Computed values

Task: estimate the r²SCAN result for an O atom (of a hydroxyl; neighbours Ga at 1.89 Å (which has 4 O), Zn at 2.02 Å (4 O); H at 0.966 Å; 0.97 Å from the defect) at an O vacancy holding two H (charge +2; as one H on metal and a hydroxyl; the missing O was bonded to 2 In and 1 Zn; nearest metals In at 2.0 Å, Zn at 2.5 Å, Zn at 2.8 Å, Zn at 3.7 Å and Ga at 4.0 Å) in low-density amorphous InGaZnO₄ (4.75 g/cm³) (remark: not checked against measurements; a learned potential made the glass; includes a lasting rearrangement of the glass; without the cell's charged background, about 0.2 eV higher per unit of positive charge; with the core hole its sign may differ).
Answer: initial-state oxygen 1s core-electron binding energy minus its mean value in the film without defects 1.05 eV and initial-state chemical shift of the O 1s XPS binding energy from the same atom's defect-free value 0.40 eV